Computed values

At the rev-vdW-DF2 level, CCHCH$_{2}$CHCCH$_{2}$CH$_{2}$CHO* + O* → CCHCH$_{2}$CCCH$_{2}$CH$_{2}$CHO* + OH* on Ru(0001) (remark: this method missed its lab check) shows an E$_{TS}$ − E$_{IS}$, with the reactants adsorbed separately as the initial state of 1.33 eV.
At the optB88-vdW//rev-vdW-DF2 level, the reaction MoH2Cp2* + O* → MoH2(Cp)* + cyclo[CH(O)CHCHCHCH]* on Mo(321) (remark: the same calculation in rev-vdW-DF2 missed its lab check; only an estimate, as no saddle converged) shows an E$_{TS}$ − E$_{IS}$, with the reactants adsorbed separately as the initial state of 2.42 eV.